surface reaction MoO<sub>2</sub>Cl<sub>2</sub>_ad → MoO<sub>2</sub>Cl_ad + Cl_ad on Si-terminated Mo<sub>3</sub>Si(110) in the presence of 17.7 coadsorbed Mo per nm², slab cell with a surface area of 1.35 nm²; RPBE//rev-vdW-DF2 (remark: the clean surface's value is doubtful); transition-state destabilisation relative to the clean surface, both energies referenced to the gas (positive = less stable): -4.60 eV
reaction Ti(N(CH3)2)3(Cp)* + H* → Ti(N(CH3)2)3* + CpH* on Si-terminated C54-TiSi2(111) precovered with 13.2 H per nm², slab cell with a surface area of 1.82 nm²; r²SCAN+rVV10//rev-vdW-DF2 (remark: the same calculation in rev-vdW-DF2 missed its lab check on clean surfaces' barriers; the layer has a lower arrangement that the search missed; the surface itself rearranges; the layer rearranges into a lower form than its reference; the search may have missed a lower arrangement of the layer; may include a further rebuilding of the surface; the clean surface's value is doubtful; the barrier may be too low, as DFT didn't follow the whole path; only an estimate, as no saddle converged; it binds differently on the clean surface; the clean surface's cell may differ in width); transition-state destabilisation relative to the clean surface, both energies referenced to the gas (positive = less stable): -0.01 eV
H<sub>2</sub>* → 2 H* on acac-precovered Rh(211) (2.2 acac/nm²), 1.78 nm² cell, acac: acetylacetonate; optB88-vdW//rev-vdW-DF2 (remark: the same calculation in rev-vdW-DF2 missed its lab check on clean surfaces' barriers; the clean surface's cell may differ in width); transition-state destabilisation relative to the clean surface, both energies referenced to the gas (positive = less stable): 0.40 eV
the reaction (CH3)2NNH2* → N(CH3)2* + NH2* on Ir(111) precovered with 1.9 hfac per nm², 1.61 nm² cell, hfac: hexafluoroacetylacetonate; r²SCAN+rVV10//rev-vdW-DF2 (remark: the same calculation in rev-vdW-DF2 missed its lab check on clean surfaces' barriers; the clean surface's cell may differ in width); transition-state destabilisation relative to the clean surface, both energies referenced to the gas (positive = less stable): -0.25 eV
splitting of surface-bound Si<sub>3</sub>H<sub>8</sub> into surface-bound SiH<sub>3</sub>SiH<sub>2</sub>SiH<sub>2</sub> and H on the Co/Si-terminated (100) face of CoSi already carrying 4.3 PF<sub>3</sub> adsorbates per square nanometer, slab cell with a surface area of 1.17 nm²; RPBE//rev-vdW-DF2 (remark: the clean surface's value is doubtful); transition-state destabilisation relative to the clean surface, both energies referenced to the gas (positive = less stable): 2.20 eV
surface reaction SiF<sub>4</sub>* → SiF<sub>3</sub>* + F* over PtSi(011), Si-terminated, axes b < a < c, with a preadsorbed Si density of 10.1 per nm², slab cell with a surface area of 1.58 nm²; RPBE//rev-vdW-DF2 (remark: the clean surface was searched harder than the layer); transition-state destabilisation relative to the clean surface, both energies referenced to the gas (positive = less stable): 0.00 eV
reaction AlH3(N(CH3)3)* → AlH2(N(CH3)3)* + H* on Al/Ni-terminated NiAl(110) precovered with 1.2 iPr-amd per nm², 1.64 nm² cell, iPr-amd: N,N'-diisopropylacetamidinate; optB88-vdW//rev-vdW-DF2 (remark: the same calculation in rev-vdW-DF2 missed its lab check on clean surfaces' barriers; the clean surface's cell may differ in width); transition-state destabilisation relative to the clean surface, both energies referenced to the gas (positive = less stable): 0.25 eV
the reaction Ru(CH2CHCHCH2)(PhEt)* + O* → Ru(PhEt)* + CH2CHCHCH2O* on Ru(10-15) precovered with 5.9 O per nm², 1.69 nm² cell, PhEt: ethylbenzene; rev-vdW-DF2 (remark: this method missed its lab check on clean surfaces' barriers; the layer rearranges into a higher form than its reference, and a lower one may exist; the search may have missed a lower arrangement of the layer; only an estimate, as no saddle converged; the clean surface's cell may differ in width; the clean surface's value is doubtful); transition-state destabilisation relative to the clean surface, both energies referenced to the gas (positive = less stable): 1.81 eV
Al(CH<sub>3</sub>)<sub>2</sub>Cl* → Al(CH<sub>3</sub>)Cl* + CH<sub>3</sub>* on F-precovered (11.9 nm⁻²) Al/Rh-terminated RhAl(110), slab cell with a surface area of 1.01 nm²; optB88-vdW//rev-vdW-DF2 (remark: the same calculation in rev-vdW-DF2 missed its lab check on clean surfaces' barriers; the layer has a lower arrangement that the search missed; the saddle has no imaginary mode on a rigid slab; the surface itself rearranges; the layer rearranges into a higher form than its reference, and a lower one may exist; may include a further rebuilding of the surface; it binds differently on the clean surface); transition-state destabilisation relative to the clean surface, both energies referenced to the gas (positive = less stable): -0.12 eV
the reaction HCOOH* → CHOH* + O* on Mo(321) precovered with 9.0 CO per nm², 1.11 nm² cell; RPBE//rev-vdW-DF2 (remark: the layer has a lower arrangement that the search missed; the barrier may be too high, as the path starts above the reactants' lowest state; the layer rearranges into a higher form than its reference, and a lower one may exist; the search may have missed a lower arrangement of the layer); transition-state destabilisation relative to the clean surface, both energies referenced to the gas (positive = less stable): 0.44 eV
reaction Sc(acac)3* → Sc(CH3C(O)CHC(CH2)O)(acac)2* + H* on Al/Sc-terminated Al3Sc(111) precovered with 10.3 Sc per nm², 2.03 nm² cell, acac: acetylacetonate; r²SCAN+rVV10//rev-vdW-DF2 (remark: the same calculation in rev-vdW-DF2 missed its lab check on clean surfaces' barriers; the surface itself rearranges; it binds differently on the clean surface); transition-state destabilisation relative to the clean surface, both energies referenced to the gas (positive = less stable): -9.12 eV
the reaction Ti(N(CH3)2)2Cl2* → Ti(N(CH3)2)Cl2* + N(CH3)2* on Al-terminated γ-TiAl(110) precovered with 7.3 Cl per nm², 1.37 nm² cell; RPBE//rev-vdW-DF2 (remark: the layer has a lower arrangement that the search missed; the surface itself rearranges; counts from the reactant's rearranged layer; the top may be too high, as its layer is in a higher form than the reactant's; the search may have missed a lower arrangement of the layer; may include a further rebuilding of the surface; the layer is metastable; it binds differently on the clean surface); transition-state destabilisation relative to the clean surface, both energies referenced to the gas (positive = less stable): 2.89 eV